HSE06 hybrid DFT run on ZrS [P4/nmm, No. 129], Fe_{Zr}, 1 out of 16 (remark: doubtful: the cells may differ in a second way, such as a distortion that only some of them made, so their differences needn't come from the stated change) finished: substitution energy = 1.66 eV
r2SCAN meta-GGA run on Al4PAs3 [P-4m2, No. 115], Cd_{Al} (next to 4 As), 1 out of 16 finished: substitution energy = 1.75 eV
HSE06 hybrid DFT run on D022 TiAl3 [I4/mmm], Co substituting for Al (site 1 of 2), 1 in 27 finished: substitution energy = 0.72 eV
HSE06 hybrid DFT run on akimotoite (MgSiO3), Sb_{Si}, 1 out of 8 (remark: doubtful: it includes the strain energy of another functional's geometry) finished: substitution energy = 7.18 eV
PET-MAD-S 1.6 (machine-learned potential) run on V9Se8 [P1, No. 1], Bi_{Se} (site 2 of 8), 1 out of 16 finished: substitution energy = 2.12 eV
DFT (PBEsol) run on MnHgTe2 [R-3m, No. 166], Ga_{Hg}, 1 out of 7 finished: substitution energy = 0.17 eV
r²SCAN+SOC run on SrPt2CuSi2 [P-3m1, No. 164], As_{Si}, 1 out of 8 (remark: doubtful: it includes the strain energy of another functional's geometry) finished: substitution energy = 0.42 eV
r²SCAN+SOC run on TaPd [P4/nmm], Al substituting for Ta, 1 in 16 finished: substitution energy = -0.75 eV
DFT (PBEsol) run on fergusonite GdTaO4 [C2/c, No. 15], Na_{Ta}, 1 out of 4 finished: substitution energy = 12.50 eV
r²SCAN+SOC run on HfNbNiGe2 [C2/m, No. 12], Ti_{Hf}, 1 out of 6 (remark: doubtful: it includes the strain energy of another functional's geometry) finished: substitution energy = 0.25 eV
DFT (PBEsol) run on LiTl2SbCl6 [C2/m], Sn substituting for Sb, 1 in 4 finished: substitution energy = -0.03 eV
DFT-LDA run on CrAl3 [I4/mmm, No. 139], Sb_{Cr}, 1 out of 8 (remark: doubtful: it includes the strain energy of another functional's geometry) finished: substitution energy = 2.91 eV
HSE06 hybrid DFT run on double perovskite Ca2FeSbO6, Co_{Fe}, 1 out of 4 (remark: not the ground state) finished: substitution energy = 1.40 eV
DFT (PBEsol) run on Fe6SnSi [P4/mmm, No. 123], Al_{Fe} (8-fold site), 1 out of 24 finished: substitution energy = -0.17 eV
optB88-vdW run on hexagonal YInO3 [P63cm, No. 185], Sb_{In}, 1 out of 6 (remark: doubtful: it includes the strain energy of another functional's geometry) finished: substitution energy = 1.56 eV
HSE06 hybrid DFT run on La3Ir7Pd2 [C2/m, No. 12], Pt_{Ir} (6-fold site), 1 out of 21 finished: substitution energy = -0.82 eV
r2SCAN meta-GGA run on RhPd3Te6 [R3, No. 146], Cl_{Te} (site 2 of 2), 1 out of 18 finished: substitution energy = -0.41 eV
MACE-MPA-0 (machine-learned potential) run on MnCoPd3Ni3 [P4mm], Li substituting for Ni (next to 2 Co, 2 Mn, 6 Ni and 2 Pd), 1 in 12 finished: substitution energy = -0.02 eV
optB88-vdW run on orthorhombic Cu2GeSe3 [Imm2, No. 44], Pt_{Ge}, 1 out of 5 (remark: doubtful: it includes the strain energy of another functional's geometry) finished: substitution energy = 0.81 eV
r2SCAN meta-GGA run on zinc-blende GaSb [F-43m], Te substituting for Sb, 1 in 16 (remark: doubtful) finished: substitution energy = 0.50 eV
HSE06 hybrid DFT run on Ti10Ge3Si3 [P-62m], Al substituting for Si, 1 in 6 finished: substitution energy = 1.39 eV
HSE06 hybrid DFT run on Pb3S2Se [P4/mmm, No. 123], Sb_{Pb} (next to 5 S and 1 Se), 1 out of 12 (remark: doubtful: it includes the strain energy of another functional's geometry) finished: substitution energy = 1.37 eV
SevenNet-l3i5 (machine-learned potential) run on Au3CuSn4 [P-3m1, No. 164], Bi_{Sn} (site 1 of 4), 1 out of 24 finished: substitution energy = 0.20 eV
PET-OMat-S (machine-learned potential) run on GaAl3Sb4 [Pm, No. 6], Pb_{Ga}, 1 out of 4 finished: substitution energy = 0.92 eV